Computed values

We ran r²SCAN on TaN (I41md) and found that its lattice parameter a is 2.902 Å and its lattice parameter c is 10.23 Å.
We ran PET-OMAD-S (machine-learned potential) on RuWO5 (Pmma) and found that its volume is 12.9 Å3/atom.
We ran r2SCAN-L on Pt2Pd (I4/mmm) and found that its electronic density of states near the Fermi level (within about 0.4 eV) is 1.570 states/eV per atom.
When a neutral Sn vacancy in CsSnSb (C2/m) (36-atom cell, from the pure elements) is calculated with BEEF-vdW (remark: doubtful: it includes the strain energy of another functional's geometry), the E_f is 0.78 eV.